DFT results

Formula, Symmetry, Case, Theory, Remark, Result
bare monoclinic HfO2(-111), -, "ligand transfer O* + MoF6 → O-MoF5* + F*, which hands F to a top Hf atom (originally bonded to 6 O), 1.31 nm² cell", transition-state theory on RPBE//r²SCAN+rVV10, not checked against measurements; a higher saddle may lie on the way, log10(k/s⁻¹) from the adsorbed state at 150 °C 10.3; log10(k/s⁻¹) from the adsorbed state at 250 °C 10.7; log10(k/s⁻¹) from the adsorbed state at 350 °C 11.1
adsorbate-free Ir (111) facet, -, "C atom (in CH3Al; bonded to 3 H and Al) of reacted AlHMe2 (split into CH3Al (on Ir), H (on Ir) and CH3 (on Ir)), coverage 0.98 per nm²", RPBE ΔSCF on r²SCAN+rVV10 geometries, "its lab check passed, but had no case like this; other products may be lower", C 1s core-level binding energy relative to E_F (calibrated against one experimental peak) 283.34 eV
clean α-Al2O3(0001) slab, -, "surface Al atom (bonded to 3 O, and to N of the adsorbate; 0.4 Å above the adsorbate-free surface's top heavy atom) beside intact adsorbed trisilylamine, coverage 0.73 per nm²", PBEsol ΔSCF on r²SCAN+rVV10 geometries, "its lab check passed, but had no case like this; at best metastable, as a reacted form is lower", ΔBE(Al 2p3/2) vs. the substrate peak 0.07 eV
bare (111) face of copper, -, "reaction Hf(OtBu)4 → C16H35HfO4* + H* (by C-H scission; Hf(OtBu)4 = tetrakis(tert-butoxo)hafnium) at a full inhibitor layer of ethanol (bound by EtOH → C2H5O* + ½ H2; 4.7 per nm²), less one molecule per cell,, 1.48 nm² cell", r²SCAN+rVV10, "the inhibitors move aside, over an unknown barrier", Bader partial charge on the reacting C atom in the transition-state structure -0.19 e; Bader partial charge on the reacting H atom in the transition-state structure -0.12 e
surplus Al atom in BPSG with three B and two P atoms per 14 Si atoms, -, mean over cells' lowest sites, PBEsol on r²SCAN geometries, not checked against measurements; the glass is a bond-switching model, charge-state transition level (3+/+) referenced to the VBM 0.56 eV; charge-state transition level (+/0) referenced to the VBM 3.43 eV
Mo impurity in the Σ5 (001) twist GB of fcc Rh, -, one solute atom per 0.72 nm², DFT (PBEsol), only its sign in r2SCAN was checked against measurements, "Rice-Wang change in cleavage work per impurity atom (negative when embrittling), impurity at its minimum-energy site on either cleaved surface -0.18 eV"
beta-trisilicon tetranitride, P6_3/m, "pair made of phosphorus at the silicon position and oxygen in an interstitial position, in its lowest form at each charge", hybrid DFT (HSE06), the pair may not be bound; not checked against measurements, "relaxation volume (charge state +1, electron reservoir at the VBM) 3.6 Å^3; trace of the relaxation volume tensor for q = +1, E_F at the CBM 5.9 Å^3; ∂E^f/∂ε_biax, (001) plane, tensile ε > 0, q = +1, E_F = VBM -147 meV/%; dE_f/dε for uniaxial stress ∥ [100] (ε > 0 in tension, q = +1, E_F = E_VBM, min. over orientations) -167 meV/%; maximum strain derivative of the defect formation energy over orientations, uniaxial tension along [100], charge state +1, Fermi level at the VBM 31 meV/%"
an O vacancy near the interface of Hf0.5Zr0.5O2/SiO2 on Si(001), -, "2.2 Å into the amorphous SiO2 from interface 1, the upper (001) face of Si against SiO2, at a site bonded to 2 Si, Fermi level at the VBM of Si, against O2 molecules", DFT (r2SCAN), one site in one model; not converged with the cell's size; not checked against measurements, "formation energy, charge state +2 7.91 eV; formation energy, charge state +1 6.65 eV"